Calculations on anti-rutile dititanium nitride (under uniaxial strain of -0.75% in the [110] direction) with r2SCAN-L yield a near-Fermi-level density of states (DOS, window half-width ≈ 0.2 eV) of 0.488 states/eV per atom, an E_strain of 0.905 meV/atom and a σ (uniaxial, tension positive) of -2.840 GPa.

With DFT (r2SCAN), we obtain for ScZr₂Ga₆ (space group #191) a near-Fermi-level density of states (DOS, window half-width ≈ 0.2 eV) of 0.334 states/eV per atom.

With hybrid DFT (HSE06), we obtain for Ti₃VC₂N₂ (space group #166) a near-Fermi-level density of states (DOS, window half-width ≈ 0.2 eV) of 0.274 states/eV per atom.

Calculations on SrNiSn₂Si (space group #107) with hybrid DFT (HSE06) yield a near-Fermi-level density of states (DOS, window half-width ≈ 0.2 eV) of 0.248 states/eV per atom, a G_VRH of 43.38 GPa, a Young's modulus (Voigt–Reuss–Hill average) of 108.8 GPa, an elastic stiffness constant C11 of 127.4 GPa, an elastic stiffness constant C12 of 43.78 GPa and an elastic stiffness constant C13 of 48.62 GPa.